Computed values

r²SCAN+rVV10 run on polar o-phase (Pca21) HfO2 (010) film with 6 layers of metal ions and vacuum on both sides, P ∥ c, 1 × (O → 2 Cl) per face, 26 Å² cell (remark: not checked against measurements) finished: surface stress along the 5.04 Å cell edge (tensile positive) = -4.44 N/m, in-plane surface stress normal to the 5.04 Å lattice vector (positive = tensile) = -1.71 N/m, shear surface stress abs(f_12) (axis 1 along the 5.04 Å lattice vector) = 1.85 N/m